Calculated properties

r2SCAN+rVV10 predicts that a R3̄m GaGeTe(0001)/Pm3̄m BaSnO₃(100) stack has a work of separation (WoS) of 0.378 J m-2, a shortest interfacial contact distance of 3.24 angstrom and a dipole-induced potential shift at the interface of -0.518 eV.

r2SCAN gives TiNi₆Cu (P4/mmm) a D_calc of 8.70 g cm⁻³, an E_compound − E_competing phases of 42 meV/atom, a cohesive energy per atom of 4.75 eV/atom and a DOS at the Fermi level of 0.79 per eV per atom.